Task: estimate the r²SCAN+rVV10 result for the (100) surface of K₂MnI₅ in I4mm (8.3 Å thick film).
Answer: surface energy 0.15 J/m2

Task: estimate the r²SCAN+rVV10 result for the (110) surface of NaBa₂RuO₆ in Fm3̄m (5.8 Å thick film).
Answer: largest spin moment on one atom 0.515 μB